compound & symmetry & theory & remark & result \\
\hline
1L α-In$_{2}$Se$_{3}$ (octahedral In down) contacted by NbSe$_{2}$ & - & r2SCAN+rVV10 & - & unrelaxed work of separation 0.257 J/m²; spacing 3.36 Å; work function of the contact 5.79 eV; change of vacuum level on adding the sheet -1.39 eV \\
In$_{2}$O$_{3}$(100) [Ia-3]/CaSO$_{4}$(010) [Cmcm] interface & - & r2SCAN+rVV10 & - & work of separation 0.920 J/m²; shortest distance across 2.06 Å; interface dipole 0.202 eV \\
Pnma Co2Si(101) on P21/m HfSe3(001) & - & r2SCAN+rVV10 & this method failed a lab check: work of separation & work of separation 1.63 J/m² \\
Pm-3m LaPd3(110) on R-3m Sr3P2O8(01-12), fit 2 & - & r2SCAN+rVV10 & - & shortest distance across 2.28 Å; interface dipole 1.12 eV \\
Sc$_{2}$CrC$_{3}$ & Pbam & r²SCAN & - & shear modulus 129 GPa; Young's modulus 311 GPa \\
Fm-3m Ca(100) on Pnma ZrPtGe(100), fit 2 & - & r2SCAN+rVV10 & - & work of separation 2.76 J/m²; shortest distance across 2.91 Å; contact potential -2.18 eV \\
P6/mmm NbAu2(10-11) on Pm-3m CoAl(110) & - & r2SCAN+rVV10 & - & work of separation 3.55 J/m²; shortest distance across 2.52 Å; contact potential -0.200 eV \\
Pnma TiB(101) on Cmcm DyCl3(001) & - & r2SCAN+rVV10 & this method failed a lab check: work of separation & work of separation 0.850 J/m² \\
Pt$_{2}$B(0001) [P6$_{3}$/mmc]/CsN$_{3}$(100) [I4/mcm] interface & - & r2SCAN+rVV10 & - & shortest distance across 2.13 Å; interface dipole 2.61 eV \\
Mo2C on GaP(110) & - & r2SCAN with HSE06 band edges & this method failed a lab check: a barrier's change between two contacts on one III–V crystal; this method failed a lab check: a barrier's change between two nitrides or other such compounds on Si or Ge & electron barrier 1.13 eV; hole barrier 1.10 eV \\
ZnP$_{2}$(001) [P4$_{3}$2$_{1}$2]/ZnSe(100) [F-43m] interface & - & r2SCAN+rVV10 & - & work of separation 0.475 J/m²; shortest distance across 2.32 Å; interface dipole -0.334 eV \\
GeAsSe(001) [Pnna]/Rb$_{2}$TeCl$_{6}$(100) [Fm-3m] interface & - & r2SCAN+rVV10 & - & work of separation 0.155 J/m²; shortest distance across 3.35 Å; interface dipole 0.166 eV \\
ZrCl$_{2}$(0001) [R3m]/MnO$_{2}$(100) [P4$_{2}$/mnm] & - & r2SCAN+rVV10 with HSE06 band edges & - & valence offset (film less substrate) 1.47 eV; conduction offset (film less substrate) 1.06 eV \\
ErTaO$_{4}$/4H-SiC insulator-semiconductor interface & - & r2SCAN with hybrid band edges & a learned potential made the glass; this method failed a lab check: barrier for electrons; 4f levels left out & electron barrier 0.318 eV \\
Cu$_{2}$CdGeTe$_{4}$(110) [I-42m]/WSe$_{2}$(0001) [P6$_{3}$/mmc] & - & r2SCAN+rVV10 with HSE06 band edges & - & valence offset (film less substrate) 0.550 eV; conduction offset (film less substrate) -0.340 eV \\
Ca$_{3}$AsCl$_{3}$ & Pm-3m & HSE06 & - & complexity factor of the holes in HSE06 1.8; hole mass in HSE06, in the lightest direction 0.55 mₑ; hole mass in HSE06, in the heaviest direction 0.55 mₑ; least vertical distance from the holes' band to the next, near its edge, in HSE06 0.00 eV; assured complexity factor of the holes in HSE06 1.8; assured density-of-states mass of the holes in HSE06 0.81 mₑ \\